Simulation summary

H interstitial at SiO₂/4H-SiC interfaces on the two polar faces, 7.0 Å into the 4H-SiC from interface 2, the C face, (000-1), of 4H-SiC against SiO2, bonded to 1 C + 1 Si at charge +1, bonded to 4 Si at charge -1 by TASK (remark: one site in one model; the same calculation in HSE06 missed its lab check) → transition level above valence band of 4H-SiC (+1/-1) 1.49 eV